Calculated properties

Calculations on the (001) surface of Sr5Ga2 (space group C2/c) (8.1 Å film) with HSE06 yield a calculated band gap of 0.00 eV. Calculations on the (11-20) surface of Al4P2AsSb (space group P3m1) (10.0 Å film) with HSE06 yield a calculated band gap of 1.66 eV. Calculations on the (10-10) surface of YAu2In (space group P63/mmc) (12.2 Å film) with HSE06 yield a calculated band gap of 0.00 eV. Calculations on the (0001) surface of Sc4Co2Au (space group R-3m) (14.2 Å film) with r2SCAN yield a calculated band gap of 0.00 eV. With HSE06, we obtain for the (110) surface of V<sub>2</sub>MoCr (space group Fm-3m) (10.5 Å film) a calculated band gap of 0.00 eV. With mBEEF, we obtain for the (110) surface of TiW<sub>3</sub> (space group Fm-3m) (8.9 Å film) a calculated band gap of 0.00 eV. With r²SCAN+rVV10, we obtain for the (001) surface of SrLaAu<sub>3</sub> (space group Cmcm) (4.6 Å film) a calculated band gap of 0.00 eV. With PBEsol, we obtain for Mg2SeTe (space group I-42d) a calculated band gap of 2.25 eV. With HSE06, we obtain for a (110) thin film of CrIr<sub>4</sub> (about 8 Å thick ({210} on the underlying cubic axes)) a calculated band gap of 0.00 eV. Calculations on the (010) surface of Ba<sub>3</sub>WO<sub>6</sub> (space group C2/m) (6.1 Å film) with HSE06 yield a calculated band gap of 3.57 eV. With PBEsol, we obtain for V2NbTa2C5 (space group I4/mmm) a calculated band gap of 0.00 eV. Calculations on a (010) film of SiS2 (about 12 Å thick, with Te for the outermost S) with TASK yield a calculated band gap of 2.48 eV. Calculations on BaPd<sub>2</sub>Sn<sub>2</sub> (space group P4/nmm) with HISS+SOC yield a calculated band gap of 0.00 eV. With HISS, we obtain for LaNiIn (space group P-62m) a calculated band gap of 0.00 eV. With r²SCAN+rVV10, we obtain for the (100) surface of MgNi<sub>2</sub>Si<sub>2</sub> (space group I4/mmm) (9.5 Å film) a calculated band gap of 0.00 eV. With r²SCAN+D3(BJ)-ATM, we obtain for the (110) surface of Ta<sub>4</sub>Ru (space group I4/m) (10.2 Å film) a calculated band gap of 0.00 eV. With PBEsol+DMFT, we obtain for a two-dimensional structure of MnGeTe<sub>3</sub> (space group R-3) (2 layers) a calculated band gap of 0.00 eV. Calculations on a (0001) thin film of Ti<sub>3</sub>W<sub>4</sub> (about 13 Å thick ({111} on the underlying cubic axes), with Ta for the outermost W) with MS-PBEl yield a calculated band gap of 0.00 eV. Calculations on the (100) surface of Mg<sub>2</sub>Sn<sub>2</sub>GeO<sub>8</sub> (space group C2/m) (15.0 Å film) with HSE06 yield a calculated band gap of 4.27 eV. Calculations on the (100) surface of MgNi<sub>2</sub>P<sub>2</sub> (space group I4/mmm) (11.5 Å film) with r2SCAN yield a calculated band gap of 0.00 eV. Calculations on the (001) surface of Ta<sub>10</sub>W (space group C2/m) (18.5 Å film) with HSE03 yield a calculated band gap of 0.00 eV. With DD-RSH-CAM, we obtain for CsLiCuAgBr4 (space group C2) a calculated band gap of 5.45 eV. With BEEF-vdW, we obtain for the (100) surface of SrSn<sub>2</sub>Te<sub>3</sub> (space group Immm) (9.1 Å film) a calculated band gap of 1.04 eV. Calculations on Zr<sub>4</sub>Ru<sub>3</sub>Rh (space group Amm2) with HSE06 yield a calculated band gap of 0.00 eV. Calculations on the (11-20) surface of PbSnSSe (space group R3m) (6.3 Å film) with HSE06 (remark: doubtful: the cells may differ in a second way, such as a distortion that only some of them made, so their differences needn't come from the stated change) yield a calculated band gap of 0.90 eV. With HSE06, we obtain for ordered BaMg<sub>0.5</sub>Cd<sub>0.5</sub> (space group P4/mmm) a calculated band gap of 0.00 eV. With r²SCANh, we obtain for LiMnCl<sub>3</sub> (space group R-3) a calculated band gap of 4.62 eV. With HSE06, we obtain for the (110) surface of Hf<sub>5</sub>NbFe<sub>4</sub> (space group P4/mmm) (8.8 Å film) a calculated band gap of 0.00 eV. With HISS+SOC, we obtain for the (010) surface of Mg2Pb2Se3Te (space group P1) (8.3 Å film) a calculated band gap of 1.75 eV. With HSE06, we obtain for the (100) surface of Pd5Se4 (space group P21/c) (12.9 Å film) a calculated band gap of 0.00 eV. Calculations on a two-dimensional structure of ordered In<sub>0.75</sub>Ga<sub>0.25</sub>Se (space group Pm) (2 layers) with HSE06@PBE yield a calculated band gap of 1.73 eV. With PBEsol, we obtain for ZrGeSi<sub>2</sub>O<sub>8</sub> (space group Pm) a calculated band gap of 1.53 eV.